Relaxed structures from a DFT study of Si on As's site at the Ga core of the perfect 60° dislocation in GaAs (F-43m)

They can include metastable forms and reference structures, such as a clean host or a free molecule. Learned potentials proposed many of the starting structures, and made any amorphous part.

The defect in the dipole's cell (As287Ga288Si, charge -1), relaxed in r2SCAN:
576
Lattice="18.9511 -19.7375 -0.8986 22.6495 19.7375 0.508 0 0 16.0337" pbc="T T T"
As 24.83 -0.436 -0.229
As 23.023 -3.706 0.012
Ga 18.339 -2.88 -0.001
Ga 25.338 -2.879 0.011
Ga 23.186 -6.17 0.141
As 16.102 -3.753 0.086
As 20.644 -16.86 0.21
Ga 23.023 -16.024 0.207
As 23.19 -13.558 0.236
As 25.61 -10.272 0.231
Ga 20.929 -9.451 0.223
As 20.877 -6.991 0.163
As 27.98 -6.914 0.204
Ga 16.27 -6.194 0.224
Si 30.338 -3.422 0.203
Ga 16.119 -16.038 0.269
As 16.276 -13.583 0.328
Ga 25.554 -12.761 0.252
Ga 18.579 -12.741 0.266
As 18.625 -10.285 0.267
Ga 27.955 -9.421 0.269
Ga 30.312 -5.893 0.266
Ga 14.07 -9.48 0.387
As 14.013 -7.058 0.391
Ga 11.645 -3.017 0.417
As 11.139 -0.643 0.385
As 11.786 -10.289 0.512
Ga 32.752 -2.759 0.487
Ga 9.475 -6.369 0.622
As 7.162 -7.049 0.726
As 9.471 -3.986 0.745
As 40.422 -0.437 0.664
As 33.51 -0.342 0.738
Ga 35.897 0.439 0.694
As 36.461 2.863 0.839
Ga 5.168 -2.855 0.877
Ga 1.192 0.441 1.048
Ga 32.137 3.967 1.008
Ga 34.444 7.042 0.962
As 5.708 -0.439 1.074
Ga 8.134 0.333 1.068
As 8.823 2.745 1.138
As 29.903 3.106 1.145
As 32.131 6.357 1.062
Ga 27.562 7.075 1.241
Ga 29.814 10.281 1.165
Ga 11.359 3.457 1.265
As 11.316 6.006 1.25
Ga 13.653 6.931 1.327
As 13.657 9.448 1.276
As 27.522 9.496 1.258
Ga 16 10.28 1.349
Ga 25.33 13.59 1.341
Ga 25.446 3.743 1.412
As 18.406 6.153 1.408
As 25.313 6.189 1.354
Ga 20.712 6.983 1.404
As 20.669 9.445 1.377
Ga 22.973 10.283 1.352
As 23.027 12.74 1.381
As 16.059 12.765 1.354
Ga 18.416 13.559 1.397
As 25.502 16.042 1.42
As 14.447 -0.543 1.545
As 16.254 2.835 1.463
As 23.211 2.859 1.505
Ga 18.557 3.687 1.492
As 18.615 16.023 1.457
Ga 20.986 16.863 1.466
Ga 16.677 0.386 1.668
Ga 23.626 0.418 1.73
As 21.367 -0.441 1.751
As 28.259 -0.358 1.782
As 19.523 -3.716 2.025
Ga 21.801 -2.883 1.985
As 26.611 -3.646 2.07
Ga 14.934 -2.928 2.072
Ga 28.978 -2.786 2.068
Ga 30.262 0.891 2.064
Ga 19.534 -16.023 2.223
Ga 22.04 -12.732 2.241
As 22.095 -10.267 2.229
Ga 24.426 -9.448 2.223
As 17.423 -7.013 2.228
As 24.396 -6.973 2.161
Ga 19.702 -6.171 2.159
Ga 26.726 -6.126 2.174
As 17.199 -16.885 2.26
As 19.71 -13.564 2.263
Ga 15.18 -12.731 2.346
As 29.122 -10.312 2.291
Ga 17.485 -9.459 2.276
As 31.474 -6.885 2.292
As 15.2 -10.295 2.376
Ga 12.871 -6.264 2.413
As 12.751 -3.851 2.4
Ga 10.639 -9.521 2.54
Ga 33.844 -6.109 2.454
As 34.004 -3.624 2.479
As 10.614 -7.122 2.599
Ga 36.43 -2.868 2.567
As 36.966 -0.434 2.685
Ga 39.343 0.418 2.678
Ga 6.074 -6.206 2.755
Ga 8.46 -3.093 2.792
Ga 32.573 0.721 2.769
As 6.158 -3.775 2.855
Ga 35.46 3.785 2.862
As 35.539 6.209 2.944
As 2.268 -0.414 3.046
As 33.17 3.08 2.981
As 9.049 -0.726 3.095
Ga 4.646 0.438 3.076
As 5.204 2.865 3.107
Ga 7.653 3.624 3.137
Ga 30.996 7.114 3.089
As 30.965 9.517 3.147
Ga 28.76 3.901 3.165
As 7.761 6.115 3.161
As 28.718 6.31 3.228
Ga 10.141 6.9 3.233
As 12.669 2.707 3.308
As 24.113 9.458 3.348
Ga 12.492 10.336 3.26
Ga 26.394 10.307 3.279
As 26.425 12.743 3.328
Ga 13.146 0.236 3.426
As 26.593 2.92 3.427
Ga 14.99 3.639 3.423
As 14.88 6.124 3.355
As 21.883 6.16 3.413
Ga 17.207 6.969 3.398
Ga 24.161 7.008 3.362
As 17.179 9.446 3.361
Ga 19.507 10.266 3.381
As 19.57 12.732 3.397
Ga 21.898 13.566 3.394
Ga 24.429 16.89 3.44
As 19.767 2.857 3.522
Ga 22.042 3.703 3.493
As 22.094 16.024 3.459
As 17.901 -0.446 3.72
Ga 20.162 0.41 3.713
Ga 27.042 0.503 3.724
As 24.822 -0.432 3.783
As 23.016 -3.707 4.024
Ga 18.339 -2.88 4.007
Ga 25.324 -2.873 4.019
Ga 23.186 -6.17 4.148
As 16.102 -3.753 4.095
As 20.645 -16.86 4.219
Ga 23.025 -16.024 4.215
As 23.191 -13.557 4.244
As 25.611 -10.271 4.238
Ga 20.929 -9.451 4.231
As 20.877 -6.991 4.172
As 27.966 -6.913 4.21
Ga 16.27 -6.194 4.232
As 30.339 -3.433 4.2
Ga 16.12 -16.038 4.277
As 16.275 -13.583 4.336
Ga 25.556 -12.761 4.259
Ga 18.579 -12.741 4.275
As 18.625 -10.285 4.276
Ga 27.959 -9.429 4.275
Ga 30.315 -5.984 4.272
Ga 14.07 -9.48 4.395
As 14.013 -7.058 4.399
Ga 11.645 -3.017 4.425
As 11.139 -0.642 4.394
As 11.785 -10.289 4.521
Ga 32.87 -2.756 4.491
Ga 9.475 -6.369 4.63
As 7.162 -7.049 4.734
As 40.424 -0.436 4.672
As 33.496 -0.325 4.74
Ga 35.903 0.439 4.699
As 9.471 -3.986 4.753
As 36.459 2.865 4.846
Ga 5.168 -2.855 4.885
Ga 32.138 3.966 5.015
Ga 34.444 7.042 4.97
As 5.708 -0.439 5.082
Ga 8.134 0.332 5.076
Ga 1.194 0.442 5.057
As 8.823 2.745 5.147
As 32.131 6.356 5.07
As 29.901 3.109 5.153
Ga 27.562 7.075 5.249
Ga 29.814 10.281 5.173
Ga 11.359 3.455 5.274
As 11.317 6.005 5.258
Ga 13.654 6.927 5.336
As 13.659 9.445 5.283
As 27.522 9.496 5.267
Ga 25.33 13.59 5.349
Ga 25.445 3.746 5.424
As 18.406 6.152 5.416
As 25.313 6.191 5.364
Ga 20.712 6.983 5.412
As 20.67 9.445 5.385
Ga 16.002 10.276 5.357
Ga 22.973 10.283 5.36
As 23.027 12.74 5.388
As 16.064 12.763 5.359
Ga 18.421 13.559 5.405
As 25.502 16.042 5.428
As 16.254 2.835 5.471
As 23.211 2.86 5.515
Ga 18.557 3.687 5.5
As 18.618 16.023 5.462
Ga 20.99 16.863 5.474
As 14.447 -0.543 5.553
Ga 16.677 0.386 5.677
Ga 23.623 0.419 5.743
As 21.365 -0.441 5.761
As 28.273 -0.363 5.781
As 19.521 -3.716 6.035
Ga 21.798 -2.883 5.997
As 26.611 -3.655 6.072
Ga 14.934 -2.929 6.081
Ga 28.965 -2.78 6.132
Ga 30.266 0.9 6.074
Ga 19.535 -16.023 6.231
Ga 22.041 -12.732 6.249
As 22.095 -10.267 6.237
Ga 24.427 -9.45 6.232
As 17.423 -7.013 6.237
As 24.394 -6.974 6.169
Ga 19.702 -6.171 6.168
Ga 26.725 -6.134 6.191
As 17.199 -16.884 6.268
As 19.71 -13.564 6.271
As 29.121 -10.314 6.301
Ga 17.485 -9.459 6.285
As 31.48 -6.888 6.315
Ga 15.181 -12.73 6.355
As 15.2 -10.295 6.384
Ga 12.871 -6.264 6.421
As 12.751 -3.851 6.408
Ga 10.639 -9.521 6.548
Ga 33.857 -6.122 6.461
As 34.016 -3.637 6.51
As 10.614 -7.123 6.607
Ga 36.448 -2.866 6.576
As 36.966 -0.433 6.694
Ga 39.347 0.419 6.685
Ga 6.074 -6.206 6.763
Ga 8.461 -3.094 6.8
Ga 32.571 0.725 6.788
As 6.158 -3.775 6.863
Ga 35.461 3.786 6.87
As 33.17 3.083 6.989
As 35.539 6.21 6.953
As 9.049 -0.727 7.103
As 2.269 -0.414 7.055
Ga 4.647 0.438 7.085
As 5.205 2.865 7.115
Ga 7.654 3.623 7.146
Ga 30.996 7.114 7.097
Ga 28.76 3.902 7.176
As 7.761 6.115 7.17
As 28.717 6.31 7.236
Ga 10.142 6.896 7.241
As 30.965 9.517 7.155
As 12.669 2.707 7.316
Ga 12.492 10.323 7.267
Ga 26.394 10.307 7.287
As 26.426 12.743 7.336
Ga 13.146 0.236 7.435
As 26.597 2.911 7.433
Ga 14.991 3.637 7.432
As 14.88 6.122 7.363
As 21.883 6.16 7.422
Ga 17.208 6.968 7.407
Ga 24.161 7.009 7.372
As 17.181 9.444 7.37
As 24.113 9.458 7.357
Ga 19.509 10.265 7.389
As 19.572 12.73 7.406
Ga 21.9 13.566 7.403
Ga 24.43 16.89 7.448
As 19.767 2.857 7.53
Ga 22.041 3.703 7.503
As 22.096 16.024 7.467
As 17.9 -0.446 7.729
Ga 20.161 0.41 7.723
Ga 27.05 0.492 7.737
As 24.826 -0.435 7.791
As 23.021 -3.707 8.031
Ga 18.338 -2.88 8.017
Ga 25.331 -2.874 8.035
As 16.101 -3.754 8.103
As 20.645 -16.86 8.227
Ga 23.025 -16.024 8.224
As 25.61 -10.272 8.248
Ga 20.93 -9.451 8.24
As 20.878 -6.99 8.18
As 27.962 -6.918 8.224
Ga 16.269 -6.194 8.241
Ga 23.187 -6.171 8.159
As 30.341 -3.437 8.212
Ga 16.121 -16.038 8.286
As 16.276 -13.582 8.345
As 23.191 -13.557 8.253
Ga 25.556 -12.762 8.269
Ga 18.58 -12.741 8.283
As 18.625 -10.285 8.284
Ga 27.958 -9.435 8.287
Ga 30.308 -5.992 8.291
Ga 14.069 -9.48 8.404
As 14.013 -7.058 8.408
Ga 11.645 -3.018 8.434
As 11.139 -0.643 8.402
As 11.785 -10.289 8.529
Ga 32.878 -2.746 8.511
Ga 9.475 -6.369 8.639
As 7.162 -7.049 8.743
As 40.423 -0.436 8.681
Ga 35.908 0.44 8.711
As 9.471 -3.986 8.762
As 33.499 -0.32 8.753
Ga 5.169 -2.855 8.893
As 36.459 2.866 8.855
Ga 32.138 3.967 9.025
Ga 34.444 7.042 8.979
As 5.708 -0.439 9.091
Ga 8.135 0.332 9.085
Ga 1.194 0.442 9.065
As 32.131 6.357 9.078
As 8.823 2.745 9.155
As 29.901 3.11 9.163
Ga 29.814 10.281 9.182
Ga 11.359 3.454 9.282
As 11.317 6.005 9.267
Ga 13.654 6.925 9.344
Ga 27.562 7.074 9.259
As 13.659 9.445 9.293
As 27.522 9.495 9.275
Ga 25.447 3.74 9.432
As 18.407 6.152 9.425
As 25.314 6.187 9.371
Ga 20.712 6.983 9.421
As 20.67 9.444 9.393
Ga 16.004 10.272 9.366
Ga 22.974 10.283 9.369
As 23.028 12.739 9.397
As 16.066 12.759 9.371
Ga 18.424 13.557 9.414
Ga 25.331 13.59 9.358
As 25.503 16.042 9.437
As 16.254 2.834 9.48
As 23.212 2.858 9.522
Ga 18.557 3.686 9.509
As 18.621 16.022 9.474
Ga 20.993 16.863 9.483
As 14.446 -0.544 9.562
Ga 16.676 0.385 9.686
As 21.367 -0.441 9.768
As 28.274 -0.363 9.797
Ga 23.626 0.417 9.754
As 19.523 -3.716 10.042
Ga 21.801 -2.883 10.006
As 26.612 -3.655 10.085
Ga 14.934 -2.929 10.09
Ga 30.267 0.9 10.083
Ga 19.535 -16.023 10.24
As 22.095 -10.267 10.246
Ga 24.427 -9.45 10.243
As 17.423 -7.013 10.245
As 24.394 -6.974 10.18
Ga 19.702 -6.171 10.177
Ga 26.725 -6.134 10.208
Ga 28.965 -2.778 10.152
As 17.199 -16.884 10.277
As 19.71 -13.564 10.28
Ga 22.04 -12.732 10.258
As 29.121 -10.315 10.312
Ga 17.485 -9.459 10.293
As 31.479 -6.887 10.328
Ga 15.181 -12.73 10.364
As 15.2 -10.295 10.393
Ga 12.871 -6.264 10.43
As 12.751 -3.852 10.417
Ga 33.856 -6.123 10.471
As 34.016 -3.638 10.524
Ga 10.639 -9.521 10.557
As 10.614 -7.123 10.616
Ga 36.448 -2.866 10.587
As 36.964 -0.433 10.706
Ga 39.346 0.419 10.695
Ga 6.074 -6.207 10.772
Ga 8.461 -3.094 10.809
Ga 32.569 0.725 10.805
As 6.158 -3.775 10.872
Ga 35.461 3.786 10.881
As 33.171 3.083 10.998
As 35.539 6.21 10.961
As 9.049 -0.727 11.112
As 2.269 -0.414 11.063
Ga 4.647 0.438 11.093
As 5.205 2.865 11.124
Ga 30.996 7.114 11.107
Ga 7.654 3.623 11.154
Ga 28.761 3.901 11.188
As 7.761 6.114 11.179
As 28.718 6.31 11.245
As 30.965 9.517 11.164
As 12.669 2.706 11.325
Ga 10.141 6.895 11.251
Ga 12.492 10.323 11.277
Ga 26.394 10.307 11.296
As 26.426 12.743 11.345
Ga 13.146 0.236 11.444
As 26.598 2.911 11.441
Ga 14.991 3.637 11.44
As 14.881 6.121 11.372
As 21.883 6.159 11.43
Ga 17.208 6.967 11.415
Ga 24.162 7.007 11.379
As 17.181 9.444 11.379
As 24.113 9.457 11.365
Ga 19.509 10.265 11.398
As 19.573 12.73 11.415
Ga 21.9 13.566 11.411
As 19.767 2.857 11.539
Ga 22.042 3.702 11.511
As 22.097 16.024 11.477
Ga 24.431 16.89 11.456
As 17.901 -0.446 11.737
Ga 20.163 0.409 11.732
As 24.828 -0.435 11.799
Ga 27.053 0.494 11.759
As 23.022 -3.706 12.038
Ga 18.339 -2.88 12.024
As 16.102 -3.753 12.111
Ga 25.335 -2.876 12.056
As 20.644 -16.86 12.236
Ga 23.024 -16.024 12.232
Ga 20.929 -9.451 12.248
As 20.877 -6.991 12.189
As 27.964 -6.915 12.238
Ga 16.27 -6.194 12.249
Ga 23.186 -6.17 12.169
As 30.33 -3.431 12.223
Ga 16.12 -16.038 12.295
As 23.19 -13.557 12.262
Ga 25.555 -12.761 12.277
Ga 18.579 -12.741 12.292
As 18.625 -10.285 12.292
As 25.61 -10.272 12.257
Ga 27.958 -9.431 12.299
Ga 30.312 -5.985 12.308
As 16.275 -13.583 12.353
Ga 14.07 -9.48 12.412
As 14.013 -7.058 12.416
Ga 11.645 -3.018 12.442
As 11.139 -0.643 12.411
As 11.786 -10.289 12.538
Ga 32.868 -2.758 12.528
Ga 9.475 -6.369 12.647
As 40.424 -0.436 12.69
Ga 35.901 0.439 12.724
As 7.162 -7.049 12.751
As 9.471 -3.986 12.771
As 33.492 -0.325 12.767
Ga 5.169 -2.855 12.902
As 36.459 2.864 12.865
Ga 32.137 3.966 13.035
Ga 34.444 7.042 12.988
As 5.708 -0.439 13.099
Ga 8.134 0.332 13.093
Ga 1.194 0.441 13.073
As 32.131 6.357 13.087
As 8.822 2.745 13.164
As 29.904 3.105 13.172
Ga 29.814 10.281 13.19
Ga 11.359 3.455 13.291
As 11.316 6.004 13.276
Ga 27.562 7.075 13.267
As 13.659 9.443 13.301
As 27.522 9.496 13.284
Ga 25.447 3.742 13.44
As 18.406 6.152 13.434
As 25.314 6.188 13.379
Ga 13.654 6.926 13.351
Ga 20.712 6.983 13.429
As 20.67 9.444 13.402
Ga 16.002 10.275 13.374
Ga 22.973 10.283 13.377
As 23.027 12.739 13.406
As 16.064 12.761 13.382
Ga 18.422 13.558 13.421
Ga 25.33 13.59 13.366
As 25.502 16.042 13.446
As 16.254 2.834 13.488
As 23.212 2.858 13.53
Ga 18.557 3.686 13.518
As 18.621 16.022 13.485
Ga 20.991 16.863 13.491
As 14.447 -0.543 13.57
Ga 16.677 0.386 13.694
As 21.368 -0.441 13.776
As 28.273 -0.374 13.799
Ga 23.628 0.417 13.761
Ga 21.801 -2.883 14.013
As 19.523 -3.716 14.05
As 26.633 -3.643 14.087
Ga 14.934 -2.929 14.098
Ga 30.262 0.894 14.103
Ga 19.534 -16.023 14.248
As 24.396 -6.973 14.187
Ga 19.702 -6.171 14.185
Ga 26.725 -6.123 14.222
Ga 29.014 -2.781 14.234
As 17.199 -16.885 14.285
As 19.71 -13.564 14.288
Ga 22.04 -12.732 14.267
As 22.095 -10.267 14.254
As 29.121 -10.314 14.321
Ga 17.485 -9.459 14.302
Ga 24.426 -9.448 14.251
As 17.423 -7.013 14.253
As 31.473 -6.89 14.346
Ga 15.18 -12.73 14.372
As 15.2 -10.295 14.401
Ga 12.871 -6.264 14.438
As 12.751 -3.851 14.425
Ga 33.846 -6.111 14.476
As 34.009 -3.629 14.55
Ga 10.64 -9.521 14.565
As 10.614 -7.122 14.624
Ga 36.433 -2.869 14.592
As 36.965 -0.435 14.714
Ga 39.342 0.417 14.702
Ga 6.074 -6.206 14.78
Ga 8.461 -3.094 14.817
Ga 32.568 0.722 14.826
As 6.158 -3.775 14.881
Ga 35.461 3.786 14.89
As 33.17 3.082 15.007
As 35.539 6.21 14.97
As 9.049 -0.726 15.12
As 2.268 -0.414 15.072
Ga 4.646 0.438 15.101
As 5.204 2.865 15.133
Ga 30.996 7.114 15.115
Ga 7.653 3.624 15.163
Ga 28.761 3.901 15.193
As 7.761 6.115 15.187
As 30.965 9.517 15.172
As 12.669 2.707 15.334
As 28.718 6.31 15.253
Ga 10.141 6.899 15.259
Ga 12.491 10.331 15.281
Ga 26.394 10.307 15.304
As 26.597 2.913 15.449
Ga 14.99 3.638 15.449
As 14.88 6.124 15.381
As 21.883 6.16 15.438
Ga 17.207 6.969 15.424
Ga 24.161 7.008 15.387
As 17.179 9.446 15.388
As 24.113 9.458 15.373
Ga 19.507 10.266 15.406
As 19.57 12.731 15.424
As 26.425 12.743 15.354
Ga 21.898 13.566 15.42
Ga 13.146 0.236 15.452
As 19.768 2.857 15.547
Ga 22.042 3.703 15.518
As 22.094 16.024 15.486
Ga 24.429 16.89 15.465
As 17.901 -0.446 15.746
Ga 20.163 0.409 15.739
Ga 27.055 0.495 15.754
